1. Ca7Mg16GeF48 (C2): r2SCAN0 heat of formation -3.93 eV/atom
2. PbSc2S4 (Pnma): r2SCAN heat of formation -1.76 eV/atom
3. BaAgHgAlS4 (I-4): HSE06 heat of formation -1.11 eV/atom
4. B2AsP (P-4m2): r2SCAN heat of formation -0.28 eV/atom
5. Au4Sb4P8IF47 (P1): HSE06+D3 heat of formation -2.26 eV/atom
6. KCu3Zr2O6 (C2/m): HSEsol heat of formation -2.19 eV/atom
7. SiAs2Te4 (R-3m): r2SCAN+rVV10 heat of formation 0.07 eV/atom
8. Ir2TaO6 (P4_2/mnm): r2SCAN heat of formation -1.67 eV/atom
9. LaCu6Ti8O24 (Pm-3): r2SCAN heat of formation -2.52 eV/atom
10. MnP-type MoAs (Pnma): r2SCAN+rVV10 heat of formation -0.29 eV/atom
11. BiAl(BO3)2 (P-31c): r2SCAN heat of formation -2.47 eV/atom
12. GaHf2NTe2 (P-3m1): r2SCAN heat of formation -0.79 eV/atom
13. antimony orthophosphate (P2_1/m): HSE06 heat of formation -1.94 eV/atom
14. ScTaBC (Cmcm): r2SCAN heat of formation -0.69 eV/atom
15. Ta4VSi3 (I4/mcm): r2SCAN heat of formation -0.65 eV/atom
16. CoSc4AlNb6O24 (P-1): r2SCAN heat of formation -3.10 eV/atom